Computed values

[DFT (PBEsol)] orthorhombic Ta2O5 (tantalum oxide) in Pmmn, (100) biaxial strain, ε = +0.8%: computed Eg = 2.38 eV; vs lab value: unstrained Ta2O5 (phase not stated): band gap = 4.2 eV (300 K)
[G0W0+BSE] trigonal La1 O6 Pb1 Sb1 in P312, under an applied pressure of 15 GPa: refractive index at 589 nm including excitonic effects = 1.980